the Σ77 (8-23)[11-2] symmetric tilt grain boundary in fcc Al was studied in r²SCAN, where its smallest distance between two Al atoms equals 2.50 Å.

the Σ5 (430)/(100)[001] asymmetric tilt grain boundary in CsCl-type RuAl was studied in r²SCAN, where its smallest distance between two Al atoms equals 2.57 Å, its minimum Al-Ru distance equals 2.44 Å and its smallest distance between two Ru atoms equals 2.60 Å.